{"compound": "amorphous In-Zn-O with In:Zn = 1:2", "system": "O atom (neighbours Zn at 1.91 Å (which has 4 O), Zn at 1.93 Å (4 O), In at 2.15 Å (5 O); 3.14 Å from the defect) at an O vacancy (charge +2; the missing O was bonded to 1 In and 3 Zn; nearest metals Zn at 2.5 Å, In at 2.8 Å, Zn at 2.9 Å, Zn at 3.0 Å and Zn at 3.1 Å)", "method": "r2SCAN ΔSCF", "remark": "not checked against measurements; a learned potential made the glass; without the cell's charged background, about 0.2 eV higher per unit of positive charge", "core-level O 1s binding-energy shift (relative to its element's mean in the defect-free film) [eV]": -0.28}